Computed values

crystal  system  method  remark  initial-state Al 2p binding-energy shift from the perfect crystal (mean over 3 atoms 2.4 Å from the defect's centre) [eV]  initial-state Al 2p binding-energy shift from the perfect crystal (mean over 3 atoms 3.9 Å from the defect's centre) [eV]  initial-state Al 2p binding-energy shift from the perfect crystal (one atom 4.0 Å from the defect's centre) [eV]  initial-state Al 2p binding-energy shift from the perfect crystal (one atom 5.9 Å from the defect's centre) [eV]
wurtzite aluminum nitride  defect pair of a C-for-N substitution and a Zr-for-Al substitution (C(N)–Zr(Al)), net charge 0 e  r²SCAN  such values missed their lab check, which had only other elements  -0.42  0.13  0.02  0.24